Simulation summary

At the HSE06 level, HfTa (Pm-3m, cubic) (-1.5% biaxial strain in the (001) plane) shows a V/N of 20.3 Å³ per atom.